* Pb2ZnO2Br2 (C2/m), on the lattice of Pb2ZnO2I2: r²SCAN+rVV10 mean nearest-neighbour distance 2.310 Å, ⟨d_NN⟩ (Br site, 2-fold coordination) 2.883 Å
* NaHClBr (No. 8), (100) biaxial strain, ε_∥ = +1.5%, ε_⊥ = 0: r²SCAN mean nearest-neighbour distance 1.909 Å
* AuCuGa2O4 (No. 187), constrained to the AgCuGa2O4 lattice: r²SCAN mean nearest-neighbour distance 1.951 Å, ⟨d_NN⟩ (Au site, 2-fold coordination) 2.101 Å
* Ru3Pt2Ni (No. 123), (100) biaxial strain, ε_∥ = +1.5%, ε_⊥ = 0: r²SCAN mean nearest-neighbour distance 2.627 Å, smallest first-neighbour distance of platinum 2.686 Å, distance from platinum to the furthest atom in its first coordination sphere 2.785 Å
* In2Al2PAs3 (P-4m2), on the lattice of In2Al2PSb3: r²SCAN mean nearest-neighbour distance 2.659 Å, ⟨d_NN⟩ (As site, 4-fold coordination) 2.682 Å
* W4MoC4 (No. 87), constrained to the Ta4MoC4 lattice: r²SCAN mean nearest-neighbour distance 2.115 Å, ⟨d_NN⟩ (W site, 5-fold coordination) 2.185 Å
* CoMn8 (No. 139), constrained to the CoNi8 lattice: GGA-PBEsol mean nearest-neighbour distance 2.425 Å, ⟨d_NN⟩ (Mn site, 12-fold coordination) 2.451 Å
* In3AlP2Sb2 (No. 156), constrained to the Ga3AlP2Sb2 lattice: r²SCAN mean nearest-neighbour distance 2.468 Å, ⟨d_NN⟩ (In site, 4-fold coordination) 2.572 Å
* Mg2HgZn5Se8 (P3m1), +3% uniaxial strain along [11-20], other dimensions held: HSE mean nearest-neighbour distance 2.515 Å, smallest first-neighbour distance of mercury 2.643 Å, distance from mercury to the furthest atom in its first coordination sphere 2.658 Å
* Hf2TaNbGe2 (No. 71), +4.5% [001]/[010] shear strain: r²SCAN mean nearest-neighbour distance 2.747 Å, smallest first-neighbour distance of tantalum 2.724 Å, distance from tantalum to the furthest atom in its first coordination sphere 2.775 Å
* HfC2 (No. 191): r²SCAN mean nearest-neighbour distance 2.067 Å, cell parameter a 3.239 Å, lattice parameter c 3.195 Å, ⟨d_NN⟩ (C site, 3-fold coordination) 1.870 Å
* ZrV5O3 (No. 157), constrained to the ZrAg5O3 lattice: r²SCAN mean nearest-neighbour distance 2.229 Å, average distance from the V site to its first coordination shell 2.861 Å
* OsSi4P4 (No. 1), +3% axial strain along [010] at fixed cross-section: r²SCAN mean nearest-neighbour distance 2.291 Å, smallest first-neighbour distance of phosphorus 2.249 Å, distance from phosphorus to the furthest atom in its first coordination sphere 2.507 Å
* Zr2MoAu (Fm-3m), +3% biaxial strain in the (001) plane, other dimensions held: r²SCAN mean nearest-neighbour distance 2.973 Å, smallest first-neighbour distance of gold 2.973 Å, distance from gold to the furthest atom in its first coordination sphere 2.973 Å
* La4Pd3O8 (I4/mmm), +1.6% biaxial strain in the (001) plane, other dimensions held: r²SCAN mean nearest-neighbour distance 2.250 Å, smallest first-neighbour distance of oxygen 2.103 Å, distance from oxygen to the furthest atom in its first coordination sphere 2.418 Å
* Mg3Pt2Au (No. 123), (110) biaxial strain, ε_∥ = +1.5%, ε_⊥ = 0: r²SCAN mean nearest-neighbour distance 2.758 Å, smallest first-neighbour distance of platinum 2.728 Å, distance from platinum to the furthest atom in its first coordination sphere 3.049 Å